Calculated properties

A substitutional Er impurity at the Sn site in chalcopyrite cadmium tin diphosphide in I-42d (1 in 8) was studied in DFT-PBEsol (remark: doubtful), where its total magnetic moment per cell equals 2.784 μB and its largest local magnetic moment (spin contribution) equals 2.683 μB.